First-principles data

cluster of 6 Mg atoms on the bare GaAs(110) surface, lowest-energy structure found, unreacted with the surface
functional: HSE06+D3(BJ)//r²SCAN+rVV10
remark: the same calculation in r2SCAN+rVV10 missed its lab check; a larger cell may hold a lower, longer shape; the flat form isn't level
fragmentation energy, N → 4 + 2 atoms, both fragments adsorbed: 0.98 eV

amorphous multicomponent oxide with In, Ga and Zn cations in a mole ratio of 5:1:6, In atom (bonded to 5 O at 2.09 to 2.36 Å), undefected host, quenched structure no. 6
functional: HSE06 on r²SCAN geometries
remark: such values missed their lab check, which had only other elements; a learned potential made the glass
¹¹⁵In nuclear quadrupole coupling constant (C_Q): -199 MHz

(101) surface of α-cristobalite SiO₂ with 4.9 Q³ silanols per nm², reaction Zr-O-H* + ZrCl4 → Zr-O-ZrCl3* + HCl (next cycle's ligand exchange; following O-H* + ZrCl4 → O-ZrCl3* + HCl and then O-ZrCl3* + H2O → O-ZrCl2(OH)* + HCl and then O-ZrCl2(OH)* + H2O → O-ZrCl(OH)2* + HCl and then O-ZrCl(OH)2* + H2O → O-Zr(OH)3* + HCl; the grafted Zr is bonded to one O and one OH of the surface), in-plane supercell area of 1.63 nm²
functional: HSE06-D3(BJ)//r²SCAN+rVV10
remark: not checked against measurements
reactant adsorption energy (negative if bound): -1.94 eV
reaction energy from separated reactants to separated products: -0.54 eV
ΔE_rxn (separated reactants → separated products, best site found): -0.83 eV
E(adsorbed products before desorption) − E(separated reactants): -0.87 eV
gaseous product desorption energy: 0.33 eV

amorphous multicomponent oxide with In, Ga and Zn cations in a mole ratio of 3:1:1, O atom (bonded to 2 In and 1 Ga; 2.95 Å from the defect) at interstitial H (charge -1; as H on metal; nearest metals In at 1.8 Å, In at 2.3 Å, In at 2.7 Å, In at 3.0 Å and Ga at 3.2 Å)
functional: DFT-r2SCAN
remark: not checked against measurements; a learned potential made the glass; usually not the lowest form at this charge; without the cell's charged background, about 0.2 eV higher per unit of positive charge; with the core hole its sign may differ
initial-state O 1s core-level binding energy shift relative to the O average in the defect-free film: -0.49 eV
initial-state O 1s core-level binding energy shift relative to the same atom in the defect-free structure: -0.22 eV

Ag on the Al site at the Σ3 (111)[11̄0] symmetric tilt grain boundary of CsCl-type NiAl, 7.04 at/nm² of solute
functional: r²SCAN + Landauer transport
remark: this method missed its lab check on pure metals' clean boundaries; may not be converged
added area-specific resistance vs. the undoped boundary: 0.125 fΩ m²
Sharvin-corrected specific resistance: 0.825 fΩ m²
mean electron reflection probability: 47.1 %
Landauer conductance per unit area: 0.5712 ×10¹⁵ S/m²

ferroelectric t-PbZr₀.₅Ti₀.₅O₃(001) (P4mm) between (001)-oriented gold plates with no voltage across them, 16 cation planes thick, ending in (Zr,Ti)O2 below and PbO above, ordered alloy, fcc Au strained to fit the film, abrupt single-domain model, polarized toward the top interface, planes counted from the interface that the polarization points away from
functional: r²SCAN+rVV10
remark: not checked against measurements
PDOS of cation plane 13 at the Fermi level: 0.00036 per eV per cation
PDOS of cation plane 14 at the Fermi level: 0.0014 per eV per cation
PDOS of cation plane 15 at the Fermi level: 0.0090 per eV per cation
PDOS of cation plane 16 at the Fermi level: 0.056 per eV per cation

AlI₂* + CuI* -> AlI₃* + Cu* on Al/Cu-terminated η2 CuAl (001) (lattice parameters b < c < a)
functional: harmonic transition-state theory on r²SCAN+rVV10//rev-vdW-DF2
remark: the same calculation in rev-vdW-DF2 missed its lab check on barriers; a lower path, on which other bonds change too, may exist
log10 of the forward rate constant in site⁻¹ s⁻¹ at 200 °C and unit coverages: 1.7
log10 of the forward rate constant in site⁻¹ s⁻¹ at 300 °C and unit coverages: 3.5
log10 of the forward rate constant in site⁻¹ s⁻¹ at 400 °C and unit coverages: 4.9
log10(k_rev/s⁻¹) at 300 °C, per site at unit coverages: 8.4

Ge(100)-(2×1) with every dimer capped by one SH and one H, the SH groups aligned on one side of the row, Mo atom (in ClMoO2; bonded to 2 O and Cl, and to S of the surface) of the adsorbed product of the step S-H* + MoO2Cl2 → S-MoO2Cl* + HCl, adsorbate coverage of 0.78 per nm²
functional: HSE06 ΔSCF on r²SCAN+rVV10 geometries
remark: not checked against measurements; the product may have lower forms; less sure, as electrons probably drifted into a level that the hole pulls down; less sure for a transition metal in a compound
Mo 3d5/2 core-level shift relative to Mo bonded to 2 O and 2 Cl in gas-phase MoO₂Cl₂: -3.55 eV

BN (F-43m), interstitial Zn, in the lowest form on its migration path
functional: DFT-r2SCAN
remark: not checked against measurements
relaxation volume in charge state 0: 20.9 Å3

zincblende SiC, B_Si, M_tot = 1 μ_B at q = 0, M_tot = 0 μ_B at q = -1
functional: DFT-r2SCAN
remark: from an extrapolated curve; such barriers missed their lab check, and real ones can be far lower
Marcus electron-capture barrier, q = 0: 0.22 eV
classical barrier for hole capture at charge state -1 (configuration-coordinate diagram): 0.11 eV
hole capture barrier from Marcus theory (initial charge state -1): 0.14 eV

rock salt ZnO with Y on 4.17% of the cation sites and compensating vacancies on 2.08% of the cation sites, stress-free, one quasi-random Zn45Y2O48 cell
functional: DFT-PBEsol
remark: not checked against measurements
lattice parameter a: 4.289 angstrom

Hf1 O4 Zr1 (Pc), Al_Hf, M_tot = 2 μ_B at q = +1, M_tot = 1 μ_B at q = 0
functional: DFT-HSE06
remark: the same atoms are lower as another defect; the host itself traps this carrier about as well
(+1/0) CTL above the VBM: 0.52 eV
(+1/0) CTL below the CBM: 5.10 eV